| Formula | System | Theory | Bader atomic charge of the W atom taking part in the reaction, at the transition state [e] | Bader atomic charge of the Mo atom taking part in the reaction, at the transition state [e] | Bader atomic charge of the F atom taking part in the reaction, at the transition state [e] |
|---|---|---|---|---|---|
| (2×1)-O/W(110) with 1/2 ML of O at 3-fold sites | reaction MoF6 → MoF5* + F*, 1.13 nm² supercell | r2SCAN+rVV10 | 0.48 | 2.29 | -0.72 |